DFT results

compound & space group & case & method & result \\
\hline
TiRuO4 & P-421m & - & DFT (r2SCAN) & density ρ 5.63 g/cm³; ΔE vs. competing phases 17 meV/atom; energy of cohesion 5.97 eV atom⁻¹; electronic density of states at the Fermi level N(E$_F$) 0.20 per eV per atom \\
Mn$_2$(NH$_3$)(NH$_2$)N & P$\bar{1}$, triclinic & - & r²SCAN+rVV10 & density ρ 3.17 g/cm³; ΔE vs. competing phases 95 meV/atom; energy of cohesion 3.66 eV atom⁻¹ \\
MgFe$_2$Ir$_4$Al & P4mm, tetragonal & - & DFT (r2SCAN) & density ρ 14.11 g/cm³; ΔE vs. competing phases 24 meV/atom; energy of cohesion 5.86 eV atom⁻¹; electronic density of states at the Fermi level N(E$_F$) 0.28 per eV per atom \\
Hg$_2$SiSF$_6$ & I$\bar{4}$2d, tetragonal & non-spin-polarized & DFT (r2SCAN) & density ρ 6.63 g/cm³; energy of cohesion 3.65 eV atom⁻¹ \\
YZn$_3$GaBi$_4$ & P$\bar{3}$, trigonal & - & r²SCAN+rVV10 & density ρ 8.50 g/cm³; ΔE vs. competing phases 61 meV/atom; energy of cohesion 2.74 eV atom⁻¹; electronic density of states at the Fermi level N(E$_F$) 0.18 per eV per atom \\
LaCuZrN$_2$ & P2$_1$/m, monoclinic & - & DFT (r2SCAN) & density ρ 7.52 g/cm³; ΔE vs. competing phases 55 meV/atom; energy of cohesion 5.97 eV atom⁻¹; electronic density of states at the Fermi level N(E$_F$) 0.26 per eV per atom \\
BiNi$_2$TiO$_6$ & P2$_1$, monoclinic & - & r²SCAN+U+rVV10 & density ρ 6.63 g/cm³; ΔE vs. competing phases 91 meV/atom \\
Fe$_3$Pd$_2$Pt & P4/mmm, tetragonal & - & DFT (r2SCAN) & density ρ 11.56 g/cm³; ΔE vs. competing phases 15 meV/atom; energy of cohesion 4.83 eV atom⁻¹; electronic density of states at the Fermi level N(E$_F$) 0.61 per eV per atom \\
Ba$_2$MgO$_3$ & C2/c, monoclinic & - & DFT (r2SCAN) & density ρ 5.43 g/cm³; ΔE vs. competing phases 31 meV/atom; energy of cohesion 5.18 eV atom⁻¹ \\
CuAsF$_5$ & P2$_1$, monoclinic & - & r²SCAN+rVV10 & density ρ 4.09 g/cm³; ΔE vs. competing phases 11 meV/atom; energy of cohesion 3.76 eV atom⁻¹ \\
MnP-type nickel monogermanide & - & - & DFT (r2SCAN) & density ρ 8.20 g/cm³; ΔE vs. competing phases -38 meV/atom; energy of cohesion 4.53 eV atom⁻¹; electronic density of states at the Fermi level N(E$_F$) 0.29 per eV per atom \\
Mg30CoAlO32 & P4/mmm & - & r²SCAN+U & density ρ 3.71 g/cm³; ΔE vs. competing phases 27 meV/atom \\
Mg$_2$Ga$_2$O$_5$ & P2/m, monoclinic & - & DFT (r2SCAN) & density ρ 4.98 g/cm³; ΔE vs. competing phases 31 meV/atom; energy of cohesion 5.08 eV atom⁻¹ \\
Ca$_2$ZnP$_2$ & Cmc2$_1$, orthorhombic & - & DFT (r2SCAN) & density ρ 3.14 g/cm³; ΔE vs. competing phases -65 meV/atom; energy of cohesion 3.65 eV atom⁻¹ \\
Bi$_2$IrO$_5$ & P2$_1$/c, monoclinic & - & r²SCAN+rVV10 & density ρ 11.08 g/cm³; ΔE vs. competing phases 96 meV/atom; energy of cohesion 4.49 eV atom⁻¹; electronic density of states at the Fermi level N(E$_F$) 0.30 per eV per atom \\
Ag$_2$HfTiO$_5$ & Cmm2, orthorhombic & - & DFT (r2SCAN) & density ρ 6.99 g/cm³; ΔE vs. competing phases 62 meV/atom; energy of cohesion 5.81 eV atom⁻¹ \\